- nonpolar orthorhombic Pbcn polymorph of HfO2 at cation fractions of 6.25% Y and 6.25% Ta, film constrained in plane to the (001) net of the polar phase, biaxially strained by 0%, own lowest-energy orientation, alloy modeled by one Hf28Y2Ta2O64 SQS: r2SCAN meta-GGA (remark: not checked against measurements) relative energy (polar Pca2_1 film = 0) 34.5 meV per formula unit
- non-crystalline Ga-Zn oxide of metal composition Ga:Zn = 1:1, Ga atom (bonded to 5 O; 3.92 Å from the defect) at interstitial H (charge +1; as a hydroxyl; nearest metals Zn at 2.3 Å, Zn at 2.4 Å, Zn at 2.4 Å, Zn at 2.6 Å and Ga at 3.6 Å): r2SCAN meta-GGA (remark: such values missed their lab check; a learned potential made the glass) ⁷¹Ga NMR quadrupolar coupling parameter C_Q -17.1 MHz, asymmetry parameter η of the electric field gradient tensor 0.49
- silicon (amorphous, hydrogenated, 10 at.% H, cell formula H12Si108), reaction Si-H + HCl → Si-Cl + H2 of one molecule with one Si-H bond, at one 1.49 Å bond picked for a low transition state, with the attacked Si bonded to H at 1.49, Si at 2.40, Si at 2.44 and Si at 2.47 Å, and the leaving H to 1 Si, in the product: r2SCAN+rVV10 (remark: a learned potential made the glass) Bader charge on the attacked Si atom 0.57 e, AIM charge on the chlorine atom from the reactant molecule -0.75 e
- N-terminated rock-salt TaN(111) / CsCl-type RuAl(110) junction, stack given from the bottom upwards, 12:8 matched surface cells, coherency strain up to 2.2%, azimuthal misorientation 8° between successive crystals' close-packed rows: LAK + Landauer transport (remark: the same calculation in r2SCAN missed its lab check on sharp joins of pure metals; an idealized interface; a layer is distorted or partly rebuilt) area-specific resistance 12.4 fΩ m², R̄ (incident from the upper RuAl) 94.3 %, Landauer conductance per unit area 0.07656 ×10¹⁵ S/m²
- the gas-phase dissociation TeMe(NEt2)⁻ (in loosely held pieces) → TeMe + NEt2⁻: ωB97M-V//ωB97X-D3(BJ) (remark: not checked against measurements) ΔE_diss(0 K) 1.35 eV
- a-Ta2O5 with 4.7 OH/nm², reaction O-H* + O-Zr(C5H5)(NMe2)2* → (O)2Zr(C5H5)(NMe2)* + HNMe2 (later ligand exchange; following O-H* + ZrCp(NMe2)3 → O-Zr(C5H5)(NMe2)2* + HNMe2; the grafted Zr is bonded to one O of the surface; one surface proton has also moved), in-plane supercell area 1.27 nm²: rev-vdW-DF2//r2SCAN+rVV10 (remark: r2SCAN+rVV10 missed its lab check on barriers; a higher saddle may lie on the way; one patch of a glass that a learned potential made; the forward barrier counts from a state in which a bond has already changed; the saddle covers only a later part of the step; the saddle may be that of another motion; the starting surface has a lower form) activation barrier relative to the start of the reaction pathway 0.20 eV, energetic span of the reaction path, desorption included (largest rise from any state to a later one) 0.77 eV
- breaking of the Si–O bond by aqueous H3PO4 in a Si(OSiH3)2(NH2)-OSiH3 cluster representing silicon oxynitride, microsolvated by 3 additional waters, etchant at 1 mol L⁻¹, second alternative to the lowest-energy path found, associative mechanism: r2SCAN-D4/SMD//B3LYP-D4 (remark: this method missed its lab check) overall free-energy barrier ΔG‡ (25 °C, largest climb from the reactants or any earlier minimum) 56.6 kJ/mol
- Si2H6(ads) → SiH3SiH2(ads) + H(ads) on WSi2(112) (tetragonal, Si termination, Br precoverage 6.4 nm⁻²), slab cell with a surface area of 1.24 nm²: harmonic transition-state theory on optB88-vdW//rev-vdW-DF2 (remark: the same calculation in rev-vdW-DF2 missed its lab check on clean surfaces' barriers; the surface itself rearranges; the layer has a lower arrangement that the search missed; the saddle has no imaginary mode on a rigid slab; the saddle is mainly another motion than the bond's breaking) base-10 logarithm of the forward reaction rate constant in s⁻¹ at 200 °C -0.6, base-10 logarithm of the forward reaction rate constant in s⁻¹ at 300 °C 1.5, base-10 logarithm of the forward reaction rate constant in s⁻¹ at 400 °C 2.9
- bare, unpassivated (001) surface of the monoclinic polymorph of HfO2, surface Hf atom (bonded to 6 O, and to O of the adsorbate; 1.1 Å below the adsorbate-free surface's top heavy atom) beside intact adsorbed Si(OEt)4, surface coverage 0.95 nm⁻²: PBEsol ΔSCF on r2SCAN+rVV10 geometries (remark: its lab check passed, but had no case like this; the surface is metastable, as it has a lower form; partly dissociated, with a bond stretched by over 18%; its calibration, in a metal, may not carry over; at best metastable, as a reacted form is lower; less sure for a transition metal in a compound) Hf 4f7/2 BE (vs. E_vac of the adsorbate-free surface, one-point calibration to experiment) 22.07 eV
- formation of TiCl2* and N(CH3)2* from Ti(N(CH3)2)Cl2* on Ti5Si3(0001) terminated by both Si and Ti atoms: harmonic transition-state theory on r2SCAN+rVV10//rev-vdW-DF2 (remark: the same calculation in rev-vdW-DF2 missed its lab check on barriers; run without spin, with rev-vdW-DF2's change with spin added; the program warned about an electronic state) base-10 logarithm of the forward reaction rate constant in s⁻¹ at 200 °C 5.8, base-10 logarithm of the forward reaction rate constant in s⁻¹ at 300 °C 7.0, base-10 logarithm of the forward reaction rate constant in s⁻¹ at 400 °C 7.8, log10 kb (s⁻¹ per site, unit coverages) at 300 °C 7.3
- α-Al2O3 [R-3c], Ir on Al's site, charge -2, spin 1, about C3 symmetry, nucleus: O with 3 Al at 1.77 to 1.89 Å and 1 Ir at 2.13 Å, 2.13 Å from the atom with the most spin, mean of 3 alike: r2SCAN on HSE06 geometries (remark: this charge is never the stable one; in a test radical the isotropic part was over 25% off the all-electron value) ¹⁷O A_iso -25.4 MHz, electron–nuclear dipolar coupling constant T for ¹⁷O (A∥ = A_iso + 2T) -5.17 MHz
- TaCl5 adsorbate on the (010) face of fluorinated β-Ga2O3, 2.9 terminal F/nm² and 8.7 bridging F/nm², associative (non-dissociative) adsorption at 0.73 nm⁻²: r2SCAN+rVV10 (remark: the surface is metastable, as it has a lower form) surface deformation energy 1.13 eV, energy cost of distorting the adsorbate from its free geometry to its adsorbed geometry 1.11 eV, interaction energy of adsorbate and substrate frozen in their adsorbed geometries -4.33 eV, E_ads,nl (nonlocal dispersion part of the adsorption energy) -0.54 eV, ΔZPE_ads 0.03 eV, maximum adsorbate vibrational wavenumber (harmonic approximation) 420 1/cm
- MoP [P-6m2], free-standing 1.13 nm thick (11-20) film, 7 atomic layers, with 5.6 F atoms/nm² adsorbed in an ordered layer on the top face, 300 K, current along [0001]: PBEsol on rescaled r2SCAN geometries (remark: not checked against measurements; functionals differ widely on its moments) Sharvin conductance per unit width 8.34 G₀/nm, G_ballistic/A 0.574 ×10¹⁵ S/m², ballistic conductance per area normalized to the bulk value 0.757, conductivity relative to bulk at the same constant relaxation time 0.389
- wurtzite aluminum nitride, O(N)–Si(Al), charge 0, Cs symmetry, atom: the defect's O, with 3 Al as neighbours: r2SCAN meta-GGA ωE (stiffest axis, all other atoms clamped) 663 1/cm, second-highest vibrational wavenumber from the single-atom partial Hessian (all other atoms frozen) 618 1/cm, lowest principal Einstein frequency of the atom with the rest of the lattice held fixed 386 1/cm
- the reaction Ir(cyclo[CH2CH2CHCHCH2CHCHCH])(Cp)* → Ir(Cp)* + cyclo[CH2CH2CHCHCH2CHCHCH]* on Ir(100): r2SCAN+rVV10//rev-vdW-DF2 (remark: the same calculation in rev-vdW-DF2 missed its lab check; an adsorbate's ring lies on the surface, and has nearly left its metal; a much lower path may exist; an earlier saddle may be higher) ETS − EIS, with the adsorbed reactant as initial state 1.69 eV
- carbon dangling bond (three silicon neighbors) with added chlorine near the interface between SiO2 and the polar faces of 4H-SiC, 0.9 Å inside 4H-SiC from interface 2, SiO2/4H-SiC on the (000-1) C face: HISS (remark: one site in one model; the site was built around H, so may be tight; a lower structure may be missing; not checked against measurements) ΔE_rxn of passivation by atom exchange with molecular Cl2 (< 0 if exothermic, mid-gap Fermi level in 4H-SiC) 0.50 eV, passivation energy using HCl, liberating 1/2 H2, negative when exothermic, with EF at gap centre of 4H-SiC 1.52 eV